Simulation summary

With one-shot HSE06 on r2SCAN+rVV10 orbitals and geometries, we obtain for a substrate-free Hf₀.₅Zr₀.₅O₂ film with a thickness of 6 cation layers, cut parallel to the (101) plane of the polar Pca21 crystal (1 × (F⁻ adsorbate on the positive side, substitutional F at an O site on the negative side) per 37 Å² cell, Hf and Zr occupying alternate planes, polar along c) (remark: not checked against measurements; the k-mesh can miss a band edge) an E_vac − E_CBM(bulk) at the positive polar face of 2.31 eV and an E_vac − E_CBM(bulk) at the negative polar face of 2.63 eV.